Lu<sub>6</sub>Al<sub>2</sub>O (Fm-3m) was studied in DFT (r2SCAN), where its formation energy equals -0.9 eV per atom. Au<sub>3</sub>Ni<sub>5</sub> (I-4m2) was studied in hybrid DFT (HSE06) (remark: doubtful), where its formation energy equals -0.1 eV per atom. ZnBH<sub>5</sub> (C2/c) was studied in hybrid DFT (HSE06), where its formation energy equals 0.0 eV per atom. Within HSE06+D3(BJ), Zr<sub>3</sub>PtS<sub>6</sub>Se<sub>2</sub> (P3m1) (remark: doubtful: it includes the strain energy of another functional's geometry) is found to have a formation energy of -1.4 eV per atom.